Simulation summary

Compound, Symmetry, Case, Method, Donor level below the CBM [eV], Acceptor transition level relative to the valence band maximum [eV], Deepest defect level measured from the nearest band edge [eV]
ZrW2O8, P213, interstitial As, "r2SCAN, against HSE06's band edges", 1.86, 4.35, 2.02